Formula & Symmetry & Method & Bulk modulus [GPa] \\
\hline
BaZnO2 & Cmcm & DFT-r2SCAN & 101 \\